DFT results

compound & case & method & remark & ΔE$_{ads}$ (negative means binding) [eV] \\
\hline
Mo(CO)6 adsorbed on bare Ta(110) & coverage 0.81 per nm², intact & r2SCAN+rVV10 & this method missed its lab check & -10.38 \\